DFT results

Task: estimate the r²SCAN result for BaCa4Rh [C2/c].
Answer: magnetic moment 0.1 μB per atom

Q: What does r2SCAN shifted to the HSE06 gap give for Li4AgCl5 [P3m1]?
A: The refractive index at long wavelengths is 1.63, the electronic permittivity is 2.67, the refractive index at 589 nm is 1.66, the birefringence at long wavelengths is 0.021, the birefringence at 589 nm is 0.022 and the Abbe number is 43.

Task: estimate the r²SCAN result for Nb3GaSi [Cmmm].
Answer: unscreened plasma energy of free electrons 3.04 eV, least unscreened plasma energy over polarisations 2.88 eV, lowest plasmon 19.52 eV, sunlight absorbed by an opaque piece 45 %, daylight through a 10 nm film 23 % and width of hyperbolic range 0.00 eV

Task: estimate the HSE06 result for RbPbPS4 [P212121].
Answer: calculated band gap 3.2 eV

Q: What does r2SCAN+rVV10 give for Tl3Mn2PaSe6 [C2/m]?
A: The magnetic moment is 0.0 μB per atom.

Task: estimate the r2SCAN+U result for NaSr3FeO6 [R-3c].
Answer: largest spin moment within a sphere 2.80 μB, mean spin splitting in the top 1 eV of filled states 0.013 eV, mean spin splitting in the bottom 1 eV of empty states 0.004 eV and best other order less best altermagnet 2.0 meV per magnetic atom

Task: estimate the r2SCAN shifted to the HSE06 gap result for La3PdO6 [R-3].
Answer: refractive index at long wavelengths 2.22, electronic permittivity 4.95, refractive index at 589 nm 2.33, birefringence at long wavelengths 0.145, birefringence at 589 nm 0.184 and onset of direct absorption at 1 per μm 2.72 eV

Task: estimate the r2SCAN+rVV10 result for Rb2Mg5Sb4 [Cmcm].
Answer: field gradient Vzz (Rb) 2.82 ×10²¹ V/m², field gradient's asymmetry (Rb) 0.23, quadrupole coupling size (Rb) 9.09 MHz and highest NQR line (Rb) 4.59 MHz

Q: What does r²SCAN give for Sr2ScOsO6 double perovskite?
A: The energy above hull is 0.0 meV/atom, the cohesive energy is 6.07 eV/atom, the density is 6.59 g/cm³ and the formation energy with spin-orbit coupling is -2.793 eV/atom.

Task: estimate the r²SCAN result for Na3Zn2RuO6 [C2/m].
Answer: energy above hull 18 meV/atom, cohesive energy 4.05 eV/atom and density 5.09 g/cm³

Q: What does r²SCAN give for Ba8RhPt2In [P2/m]?
A: The resistivity times mean free path along worst axis is 66.9 ×10⁻¹⁶ Ω m².

Task: estimate the r²SCAN result for CoZn [P4/mmm].
Answer: mean Bader basin volume (Co) 12.2 Å³ and mean Bader basin volume (Zn) 11.9 Å³

Task: estimate the r2SCAN+rVV10 result for LiPtH2F8 [P-1].
Answer: magnetic moment 0.1 μB per atom

Q: What does r²SCAN give for SrMgGaAl2 [Imm2]?
A: The resistivity times mean free path along worst axis is 41.0 ×10⁻¹⁶ Ω m².

Task: estimate the r²SCAN result for Ti2VIr2CuAl2 [P-4m2].
Answer: unscreened plasma energy of free electrons 2.42 eV, sunlight absorbed by an opaque piece 50 %, daylight through a 10 nm film 20 % and mean interband ε2 from 800 to 2500 nm 19

Q: What does r²SCAN give for ScFe2BP [I4mm]?
A: The resistivity times mean free path along worst axis is 16.9 ×10⁻¹⁶ Ω m² and the spin polarisation of current is 52 %.